Crystal, Symmetry, System, Theory, Remark, Result
antiferrodistortive SrTiO₃, -, "Ti monovacancy, net spin 1 μB at charge -3 and 0 μB at charge -4", HSE06 + one-dimensional multiphonon theory, "one charge is never the lowest (negative U); depends on the cell's size; may include a distortion of the host itself; such values missed their lab check badly, and real capture can be far faster", "σn (direct multiphonon, 300 K, q = -3) 3.4e-18 cm²; σn (direct multiphonon, 150 K, q = -3) 9.6e-19 cm²; σn (direct multiphonon, 450 K, q = -3) 8e-18 cm²; direct multiphonon rate coefficient for electron capture at room temperature into the defect with initial charge q = -3 3.9e-11 cm³/s; apparent activation energy for thermally activated electron capture, from σn(T) near 300 K, capture at charge -3 0.06 eV"
WN, Pm-3m, Sc on W's site, RPBE on r2SCAN geometries, not checked against measurements, "Sc impurity formation energy, referenced to bulk Sc and bulk W -0.65 eV"